4H-carborundum, sulfur incorporated on the silicon sublattice, Si k-site, spin moment 0 μB at q = 0, 1 μB at q = -1, not the ground-state structure at q = 0 but a metastable one; HSE (remark: from an extrapolated curve; such barriers missed their lab check, and real ones can be far lower); classical capture barrier from the configuration-coordinate curves (electron capture at charge 0): 0.02 eV; Marcus capture barrier (electron capture at charge 0): 0.03 eV
gaseous HfI(NMe2)2⁻, singlet, anion of: bis(dimethylamido)iodohafnium; PBE0-D3(BJ)//ωB97X-D3(BJ); electronic energy of the triplet relative to the singlet: 0.34 eV